Computed values

WOClI3 + HI → WOI4 + HCl (gas-phase protonolysis) by transition-state theory with Eckart tunneling on ωB97M-V//ωB97X-D3(BJ) (remark: this method missed its lab check on rates) → log10 of the fraction of collisions leading to reaction at 100 °C (high-pressure limit) -11.8, log10 of the fraction of collisions leading to reaction at 200 °C (high-pressure limit) -10.3, log10 of the fraction of collisions leading to reaction at 300 °C (high-pressure limit) -9.3, log10 of the fraction of collisions leading to reaction at 400 °C (high-pressure limit) -8.6
MoCl4 + CH3SH → Mo(CH3S)Cl3 + HCl (gas-phase protonolysis) by transition-state theory with Eckart tunneling on ωB97M-V//ωB97X-D3(BJ) (remark: this method missed its lab check on rates) → log10 of the fraction of collisions leading to reaction at 100 °C (high-pressure limit) -8.5, log10 of the fraction of collisions leading to reaction at 200 °C (high-pressure limit) -7.7, log10 of the fraction of collisions leading to reaction at 300 °C (high-pressure limit) -7.1, log10 of the fraction of collisions leading to reaction at 400 °C (high-pressure limit) -6.7
oxo-transfer reaction RhCl(PF3)2 + N2O → RhOCl(PF3)2 + N2 in the gas phase by transition-state theory with Eckart tunneling on ωB97M-V//ωB97X-D3(BJ) (remark: this method missed its lab check on rates; spin-contaminated; a lower saddle may exist; needs a change of spin, so may be far slower; a far lower saddle may exist) → decadic logarithm of the fraction of reactive collisions for the singlet pathway in the infinite-pressure limit at 100 °C -23.0, decadic logarithm of the fraction of reactive collisions for the singlet pathway in the infinite-pressure limit at 200 °C -18.9, decadic logarithm of the fraction of reactive collisions for the singlet pathway in the infinite-pressure limit at 300 °C -16.1, decadic logarithm of the fraction of reactive collisions for the singlet pathway in the infinite-pressure limit at 400 °C -14.2
the gas-phase ligand exchange RhCl3 + SiH(CH3)3 → RhHCl2 + SiCl(CH3)3 by transition-state theory with Eckart tunneling on ωB97M-V//ωB97X-D3(BJ) (remark: not checked against measurements; in ωB97M-V at 300 °C it's limited by collisions, so only an upper bound; a ground state's spin is unsure; needs a change of spin, so may be far slower; overstated, as the saddle lies below the reactants) → decadic logarithm of the fraction of reactive collisions for the singlet pathway in the infinite-pressure limit at 100 °C 0.0, decadic logarithm of the fraction of reactive collisions for the singlet pathway in the infinite-pressure limit at 200 °C 0.0, decadic logarithm of the fraction of reactive collisions for the singlet pathway in the infinite-pressure limit at 300 °C 0.0, decadic logarithm of the fraction of reactive collisions for the singlet pathway in the infinite-pressure limit at 400 °C 0.0
gas-phase ligand exchange Ti(CH3)Cl3 + Al(N(CH3)2)3 → Ti(N(CH3)2)Cl3 + Al(N(CH3)2)2(CH3) by transition-state theory with Eckart tunneling on ωB97M-V//ωB97X-D3(BJ) (remark: not checked against measurements; overstated, as the saddle lies below the reactants; the pair may be trapped as a complex) → log10 of the fraction of collisions leading to reaction at 100 °C (high-pressure limit) -6.9, log10 of the fraction of collisions leading to reaction at 200 °C (high-pressure limit) -7.1, log10 of the fraction of collisions leading to reaction at 300 °C (high-pressure limit) -7.2, log10 of the fraction of collisions leading to reaction at 400 °C (high-pressure limit) -7.2
gas-phase ligand exchange Sc(Me-amd)3 + BH3 → ScH(Me-amd)2 + BH2N(C(CH3)(NCH3))(CH3), Me-amd: N,N'-dimethylacetamidinate by transition-state theory with Eckart tunneling on ωB97M-V//ωB97X-D3(BJ) (remark: not checked against measurements; a lower saddle may exist; overstated, as the saddle lies below the reactants; the pair may be trapped as a complex) → log10 of the fraction of collisions leading to reaction at 100 °C (high-pressure limit) -5.1, log10 of the fraction of collisions leading to reaction at 200 °C (high-pressure limit) -4.8, log10 of the fraction of collisions leading to reaction at 300 °C (high-pressure limit) -4.8, log10 of the fraction of collisions leading to reaction at 400 °C (high-pressure limit) -4.7
the gas-phase abstraction W(CH3)6 + O → W(CH2)(CH3)5 + OH by transition-state theory with Eckart tunneling on ωB97M-V//ωB97X-D3(BJ) (ωB97X-V for some structures) (remark: not checked against measurements) → log10 of the fraction of collisions leading to reaction at 100 °C (high-pressure limit) -2.8, log10 of the fraction of collisions leading to reaction at 200 °C (high-pressure limit) -2.8, log10 of the fraction of collisions leading to reaction at 300 °C (high-pressure limit) -2.8, log10 of the fraction of collisions leading to reaction at 400 °C (high-pressure limit) -2.7
gas-phase silylation reaction GeH4 + SiH2Cl2 → GeH3SiHCl2 + H2 by transition-state theory with Eckart tunneling on ωB97M-V//ωB97X-D3(BJ) (remark: not checked against measurements) → log10 of the fraction of collisions leading to reaction at 100 °C (high-pressure limit) -40.5, log10 of the fraction of collisions leading to reaction at 200 °C (high-pressure limit) -32.8, log10 of the fraction of collisions leading to reaction at 300 °C (high-pressure limit) -27.7, log10 of the fraction of collisions leading to reaction at 400 °C (high-pressure limit) -24.0
HfCl2F2 + HF → HfClF3 + HCl (gas-phase protonolysis) by transition-state theory with Eckart tunneling on ωB97M-V//ωB97X-D3(BJ) (remark: this method missed its lab check on rates; overstated, as the saddle lies below the reactants) → log10 of the fraction of collisions leading to reaction at 100 °C (high-pressure limit) -2.7, log10 of the fraction of collisions leading to reaction at 200 °C (high-pressure limit) -2.9, log10 of the fraction of collisions leading to reaction at 300 °C (high-pressure limit) -3.1, log10 of the fraction of collisions leading to reaction at 400 °C (high-pressure limit) -3.2
the gas-phase silylation MoO2(acac)2 + SiH2Cl2 → MoO2(SiHCl2)(acac) + Hacac, Hacac: acetylacetone (enol), acac: acetylacetonate by transition-state theory with Eckart tunneling on ωB97M-V//ωB97X-D3(BJ) (remark: not checked against measurements) → log10 of the fraction of collisions leading to reaction at 100 °C (high-pressure limit) -33.1, log10 of the fraction of collisions leading to reaction at 200 °C (high-pressure limit) -27.4, log10 of the fraction of collisions leading to reaction at 300 °C (high-pressure limit) -23.7, log10 of the fraction of collisions leading to reaction at 400 °C (high-pressure limit) -21.0
gas-phase addition pathway from MoO2Cl2 + H2S to MoO(OH)(SH)Cl2 by transition-state theory with Eckart tunneling on ωB97M-V//ωB97X-D3(BJ) (remark: not checked against measurements; may be far slower at low pressure) → log10 of the fraction of collisions leading to reaction at 100 °C (high-pressure limit) -17.2, log10 of the fraction of collisions leading to reaction at 200 °C (high-pressure limit) -14.6, log10 of the fraction of collisions leading to reaction at 300 °C (high-pressure limit) -12.9, log10 of the fraction of collisions leading to reaction at 400 °C (high-pressure limit) -11.6
Ta(NH2)Br4 + NH3 → Ta(NH2)2Br3 + HBr (gas-phase protonolysis) by transition-state theory with Eckart tunneling on ωB97M-V//ωB97X-D3(BJ) (remark: this method missed its lab check on rates) → log10 of the fraction of collisions leading to reaction at 100 °C (high-pressure limit) -9.0, log10 of the fraction of collisions leading to reaction at 200 °C (high-pressure limit) -8.0, log10 of the fraction of collisions leading to reaction at 300 °C (high-pressure limit) -7.4, log10 of the fraction of collisions leading to reaction at 400 °C (high-pressure limit) -7.0
Rh(CH2CHCH2)3 + CH3CH2OH → Rh(CH2CHCH2)2(CH3CH2O) + CH3CHCH2 (gas-phase protonolysis) by transition-state theory with Eckart tunneling on ωB97M-V//ωB97X-D3(BJ) (remark: this method missed its lab check on rates) → log10 of the fraction of collisions leading to reaction at 100 °C (high-pressure limit) -13.8, log10 of the fraction of collisions leading to reaction at 200 °C (high-pressure limit) -12.2, log10 of the fraction of collisions leading to reaction at 300 °C (high-pressure limit) -11.2, log10 of the fraction of collisions leading to reaction at 400 °C (high-pressure limit) -10.4
the gas-phase protolysis SiH3CH3 + H2 → SiH4 + CH4 by transition-state theory with Eckart tunneling on ωB97M-V//ωB97X-D3(BJ) (remark: this method missed its lab check on rates) → log10 of the fraction of collisions leading to reaction at 100 °C (high-pressure limit) -44.7, log10 of the fraction of collisions leading to reaction at 200 °C (high-pressure limit) -36.4, log10 of the fraction of collisions leading to reaction at 300 °C (high-pressure limit) -30.7, log10 of the fraction of collisions leading to reaction at 400 °C (high-pressure limit) -26.6
gas-phase reaction Hf(CH3O)(MeCp)2(CH3) + cyclo[OSiH2OSiH2OSiH2] → Hf(OSiH2OSiH2OSiH2CH3)(CH3O)(MeCp)2, second reactant: a molecular model of a siloxane ring of three Si; surface modeled: silica by transition-state theory with Eckart tunneling on ωB97M-V//ωB97X-D3(BJ) (remark: not checked against measurements; part of the path wasn't followed, so the barrier may be higher) → log10 of the fraction of collisions leading to reaction at 100 °C (high-pressure limit) -19.4, log10 of the fraction of collisions leading to reaction at 200 °C (high-pressure limit) -16.9, log10 of the fraction of collisions leading to reaction at 300 °C (high-pressure limit) -15.2, log10 of the fraction of collisions leading to reaction at 400 °C (high-pressure limit) -14.0